First-principles data

compound & space group & system & theory & remark & WF [eV] \\
\hline
Zr2Ta3Ge4 (zirconium tantalum germanide) & P2_1/c & (0 1 0) surface, 10.4-Å-thick slab & PBEsol & - & 3.7 \\
Al2B3As3Sb2 & Imm2 & (0 1 0) surface, 5.6-Å-thick slab & rev-vdW-DF2 & doubtful: the cells may differ in a second way, such as a distortion that only some of them made, so their differences needn't come from the stated change & 4.7 \\